Computed values

Formula  Symmetry  System  Method  Remark  Result
Ca₃PdGe₃ (calcium palladium germanide)  Cmcm  -  r2SCAN+rVV10  -  volume 22 Å³/atom
DyCu2Ga2  P4/nmm  (112) surface  RPBE  -  adsorption energy of H by RPBE -0.378 eV; adsorption energy of CO by RPBE -0.75 eV; adsorption energy of H less that of CO by RPBE 0.38 eV
CsGaS2-mC16  C2/c  -  HSE06 hybrid DFT  -  theoretical band gap 4.3 eV
HfTaB₂ (hafnium tantalum boride)  Amm2  (013)-oriented surface  r2SCAN meta-GGA  -  surface energy 3.1 J/m2
AgSb₄Se₇(0001) surface  P3̄m1  -  r2SCAN+rVV10  -  surface energy 0.2 J/m2
BiMg₂O₂(PO₄)  Cmcm  -  r2SCAN meta-GGA  -  theoretical band gap 4.3 eV
Ba2Fe6O11  Pnnm  interstitial Mg  r2SCAN meta-GGA  with one Fe atom pushed out of its site  volume that one added Mg atom takes up 9.9 Å³
Y₂MgGa₂ intermetallic  P4/mbm  -  r2SCAN meta-GGA  -  shear modulus 45 GPa; Young's modulus 111 GPa